Calculated properties

| Formula | System | Functional | Remark | Energy relative to 0.667 rock-salt SrO + 0.333 rock-salt BaO [meV per formula unit] |
|---|---|---|---|---|
| (001) SrO/BaO superlattice in the rock-salt structure | 2:1 cation layers per repeat, no external stress | HSE06 on r2SCAN+rVV10 geometries | not checked against measurements | 67.0 |